Al5Ni4Y2 in Fmmm by r²SCAN → permittivity at 633 nm (ε1) 0.57, permittivity at 633 nm (ε2) 17
Ga3ZnSc2 in Fmmm by r²SCAN → permittivity at 633 nm (ε1) 4.7, permittivity at 633 nm (ε2) 22
Sn2Ca6ON in Fm-3m by r²SCAN → permittivity at 633 nm (ε1) 8.2, permittivity at 633 nm (ε2) 2.3
Au2AgMn in Fm-3m by r²SCAN → permittivity at 633 nm (ε1) -12, permittivity at 633 nm (ε2) 15
Ni3HfSc2 in Cmmm by r²SCAN → permittivity at 633 nm (ε1) 0.87, permittivity at 633 nm (ε2) 8.2
SnGaAg2Ba in P4/nmm by r²SCAN → permittivity at 633 nm (ε1) -10, permittivity at 633 nm (ε2) 16
SnGaZn11 in C2/m by r²SCAN → permittivity at 633 nm (ε1) -47, permittivity at 633 nm (ε2) 26
CuPtYSi2 in I-4m2 by r²SCAN → permittivity at 633 nm (ε1) -0.57, permittivity at 633 nm (ε2) 13
Mo2SbS2 in P2_1/m by r²SCAN → permittivity at 633 nm (ε1) 15, permittivity at 633 nm (ε2) 8.9
Zn11In in I41/amd by r²SCAN → permittivity at 633 nm (ε1) -42, permittivity at 633 nm (ε2) 38
AlPd6Y in P4/mmm by r²SCAN → permittivity at 633 nm (ε1) 6.7, permittivity at 633 nm (ε2) 26
Mo3W2Si3 in Ibam by r²SCAN → permittivity at 633 nm (ε1) 0.48, permittivity at 633 nm (ε2) 22
Zn3NiBa in Pm-3m by r²SCAN → permittivity at 633 nm (ε1) 17, permittivity at 633 nm (ε2) 17
Lu2Ca in Fd-3m by r²SCAN → permittivity at 633 nm (ε1) -7.2, permittivity at 633 nm (ε2) 14
Ag2Hf3 in I4/mmm by r²SCAN → permittivity at 633 nm (ε1) 3.4, permittivity at 633 nm (ε2) 24
HfPt5Zn4 in P4/mmm by r²SCAN → permittivity at 633 nm (ε1) -11, permittivity at 633 nm (ε2) 14
Ti5IrZn4 in P4/mmm by r²SCAN → permittivity at 633 nm (ε1) -1.4, permittivity at 633 nm (ε2) 23
β-SnLi in I4_1/amd by r²SCAN → permittivity at 633 nm (ε1) -5.0, permittivity at 633 nm (ε2) 28
Pu2C3 in I-43d by r²SCAN → permittivity at 633 nm (ε1) 1.1, permittivity at 633 nm (ε2) 15
Ag2TeO4 in C2/m by r²SCAN → permittivity at 633 nm (ε1) 5.9, permittivity at 633 nm (ε2) 2.1
La2RuPdN in P4/mmm by r²SCAN → permittivity at 633 nm (ε1) -4.1, permittivity at 633 nm (ε2) 17
Ga4PtLa in Cmcm by r²SCAN → permittivity at 633 nm (ε1) -7.3, permittivity at 633 nm (ε2) 27
Y2Si in P-62m by r²SCAN → permittivity at 633 nm (ε1) 7.4, permittivity at 633 nm (ε2) 19
PdHf6Te2 in P-62m by r²SCAN → permittivity at 633 nm (ε1) -1.6, permittivity at 633 nm (ε2) 20